| crystal | symmetry | functional | result |
|---|---|---|---|
| CuHg2GaTe4 | I-4 | r²SCAN | lowest zone-center optical phonon frequency (negative if imaginary) 27.40 1/cm; κL perpendicular to c at 300 K 1.478 W/(m·K) |
| barium gold aluminum oxide (Ba2AuAlO4) | No. 123 | MACE-MPA-0 (machine-learned potential) | lowest zone-center optical phonon frequency (negative if imaginary) -75.05 1/cm |